First-principles data

Compound, System, Functional, Result
"Mg,W co-doped antipolar orthorhombic Pbca ZrO2 with 6.25% Mg and 6.25% W on the cation sites", "cell and ions relaxed to zero stress, single Zr28Mg2W2O64 SQS cell", r2SCAN+rVV10, volume per cation site 33.23 Å³
wurtzite AlN co-doped with Sr (12.5% of cation sites) and Ge (12.5% of cation sites), "stress-free, one Al36Sr6Ge6N48 SQS, most favourable unconstrained ferroelectric reversal path identified in a cell of 48 f.u.", r2SCAN+rVV10, volume per cation site (at the transition state) 23.30 Å³; c/a ratio (at the transition state) 1.621; computed band gap (at the transition state) 1.63 eV